Simulation summary

Compound & Symmetry & Case & Method & Result \\
\hline
Ga₂Al₄O₉ & C2/m & - & G0W0@r²SCAN & calculated direct–fundamental quasiparticle gap difference (G₀W₀, electron–hole interaction neglected) 0.06 eV \\
Co₂Pt₂N & I4/mmm & (101)-oriented surface & DFT-r2SCAN & surface energy γ 1.66 J/m^2 \\
ZnSnBi₂ & I4̄2d & - & r²SCAN+rVV10 & K_0 42 GPa \\
Y₂ScAlO₆ & Cmc2₁ & - & r²SCAN+rVV10 & mass per unit volume 4.69 g/cm^3; E_hull (compound itself excluded from the hull) 70 meV/atom; cohesive energy (E_coh) 7.12 eV/atom \\
Sc5Pd4Pt5ZnSn4 & I-4 & (211) surface & DFT (LDA) & surface energy γ 1.52 J/m^2 \\
Cs₂NaYH₃F₃ & P4/mmm & - & DFT-r2SCAN & calculated VBM–CBM gap 3.68 eV \\
In2Te & P-3m1 & - & r²SCAN+rVV10 & atomic volume 30.1 Å³ per atom \\
Ni₃Al₂Si₃ & Pmmn & (115)-oriented surface, no spin & DFT-r2SCAN & WF 4.88 eV \\
MgAu₂GeS₄ & I4̄2m & - & DFT-r2SCAN & atomic volume 22.0 Å³ per atom \\
Te20O41 & P1 & - & DFT-r2SCAN & ΔH_f -1.01 eV/atom \\
ScZr₃N₅ & Cm & - & DFT-r2SCAN & ΔH_f -1.88 eV/atom \\
ScTiN & Cmmm & - & DFT-r2SCAN & atomic volume 13.8 Å³ per atom \\
SrIrSb & P2₁3 & - & DFT-r2SCAN & magnetic moment per atom 0.00 μB/atom \\
Mn₃Ir₃Pd₂ & P4mm & - & DFT-r2SCAN & mass per unit volume 14.01 g/cm^3; cohesive energy (E_coh) 5.27 eV/atom; total density of states (TDOS) at E_F 0.626 per eV per atom \\
barium orthotitanate & Fmm2 & - & DFT-HSE06 & calculated VBM–CBM gap 3.75 eV \\
SrAs₂O₆ & P6₃/mcm & - & DFT-r2SCAN & ΔH_f -1.93 eV/atom \\